Computed values

[rev-vdW-DF2] atomic C adsorbed on Ru(0001) precovered with 9.8 CO per nm², 1.02 nm² cell: d(C_ads–Ru_surf), shortest = 1.91 Å